Calculated properties

| Formula | Symmetry | Case | Theory | Remark | Result |
|---|---|---|---|---|---|
| atomic O adsorbed on bare Ge(111), with adatoms and rest atoms (2×2) | - | coverage 0.60 per nm² | HSE06-D3//r²SCAN+rVV10 | the same calculation in r2SCAN+rVV10 missed its lab check | adsorption energy (negative if bound) -5.25 eV; adsorption energy (against half a free O2 molecule) -2.53 eV |
| H-covered silicon (001) surface with 2×1 periodicity, apart from the reaction site, containing one Ga atom in the nearest like top-layer site not bonded to the reaction site | - | reaction Si2H6(g) → SiH3* + SiH3* (dissociative adsorption) at the two atoms of one dimer (bare Si and bare Si), Ga site unoccupied by H, 2.36 nm² periodic cell | r²SCAN+rVV10 | - | Si-Si distance at the transition state (a bond that the reaction forms, shorter of two) 2.56 Å; Si-Si distance at the transition state (a bond that the reaction forms, longer of two) 2.92 Å; Si-Si distance at the transition state (a bond that the reaction breaks) 2.44 Å; lower bound on the transition state's imaginary frequency 223 cm-1 |
| isolated neutral Nb–Mo atom pair | - | Mo → Nb (at rest), vs. E_lab, classical scattering on the repulsive part of V(r), lowest state found | scalar-relativistic r²SCAN | not checked against measurements | nuclear stopping cross section (at 203 eV) 444 eV Å²; nuclear stopping cross section (at 610 eV) 906 eV Å²; nuclear stopping cross section (at 2033 eV) 1750 eV Å²; nuclear stopping cross section (at 6098 eV) 2760 eV Å² |
| initially bare Si0.5Ge0.5(100), with buckled dimers (p(2×2)), after adsorbing 4.9 HF per nm² | - | 1.23 nm² cell | r²SCAN+rVV10 | a rebuilt layer, which a real surface needn't reach; from a provisional projection; one random arrangement of the alloy | mean ICOHP of the intact back bonds to Si before the modification (lifted surface Si bonded to 3 F of the added atoms) -5.91 eV; mean ICOHP of the intact back bonds to Si after the modification (lifted surface Si bonded to 3 F of the added atoms) -6.35 eV |
| Mo impurity at the (10-11) symmetric tilt boundary with [1-210] tilt axis in hexagonal close-packed Ru | - | Ru substitutional site, 1.9 Å off the boundary plane, 1 solute/0.66 nm² | r²SCAN | this method missed its lab check | segregation energy from a substitutional site in bulk Ru (negative if bound) -0.03 eV |
| a-In–Ga–Zn–O with cation ratio In:Ga:Zn = 1:4:1 | - | O atom (bonded to 3 Ga; 3.80 Å from the defect) at interstitial H (charge -1; as a hydroxyl; nearest metals Ga at 2.4 Å, In at 2.4 Å, Ga at 2.6 Å, Ga at 2.7 Å and Ga at 3.3 Å) | r²SCAN | not checked against measurements; a learned potential made the glass; metals trap two of the electrons, and in HSE06 such forms are almost never as stable as charge +1; includes a lasting rearrangement of the glass; without the cell's charged background, about 0.2 eV higher per unit of positive charge; with the core hole its sign may differ | initial-state O 1s binding-energy shift (relative to its element's mean in the defect-free film) -0.04 eV; initial-state O 1s binding-energy shift (relative to the same atom without the defect) 0.26 eV |
| La on the Hf sublattice paired with a missing O atom at the 180° ferroelectric domain wall on (100) in polar orthorhombic (Pca2₁) HfO2 | - | tetragonal mode preserved across the wall, polar layers in registry, charge state +1, defect pair at (0.5, 0, 0.5) and (0.25, -0.25, 0.25) in the nonpolar parent cell, 3-fold coordinated O site, one pair per 51 Å² of wall, wall motion with O remaining inside its cation tetrahedron | PBEsol on r²SCAN+rVV10 geometries | not checked against measurements; depends on the cell's width | barrier for the same area of wall without the defect 0.321 eV |
| magnesium on the Ru sublattice at the Σ3 (112)[1-10] symmetric tilt grain boundary in RuAl with the CsCl structure | - | 1.15 solutes per nm² of boundary | r²SCAN + Landauer transport | this method missed its lab check on pure metals' clean boundaries; may not be converged | specific resistance added to the clean boundary's 0.239 fΩ m²; specific resistance 0.894 fΩ m²; mean electron reflection probability 54.9 %; Landauer conductance per area 0.6140 ×10¹⁵ S/m² |
| Si2H6 adsorbed on fluorinated monoclinic ZrO2(-111), with 18.0 F per nm² | - | coverage 0.75 per nm², intact | RPBE-D3//r²SCAN+rVV10 | not checked against measurements; the surface is metastable, as it has a lower form | adsorption energy (negative if bound) -0.30 eV |
| gas-phase dissociative ionization e⁻ + Me2NNH2 → NMe2⁺ + NH2 + 2 e⁻ | - | parent molecule: 1,1-dimethylhydrazine | B2GP-PLYP-D3(BJ)//ωB97X-D3(BJ) | this method's mean absolute error is over its lab check's limit; a ground state's spin is unsure; the ion is taken intact, though it has a lower isomer | thermochemical threshold energy at 0 K 11.30 eV |
| Al7ScN8 | Cm, No. 8 | interstitial C atom, ordered compound, μi set to the pure elements | rev-vdW-DF2 with HSE06 band edges | a lower state may be missing; not checked against measurements | formation energy with Fermi level in mid gap 5.33 eV; most stable charge with Fermi level in mid gap 1 e |
| ZnGaInO4 | P2/m, No. 10 | P incorporated on the O sublattice, cation-ordered model, O sublattice site surrounded by 2 Ga + 2 Zn at 2.03 Å on average, spin moment 0 μB at charge +1 and 1 μB at charge 0, higher-energy local minimum at charge +1 | HSE06 | one charge is never the lowest (negative U) | mass-weighted displacement ΔQ between the charge states (+1/0) 8.37 amu^½ Å; largest displacement of an atom between the charge states (+1/0) 0.66 Å |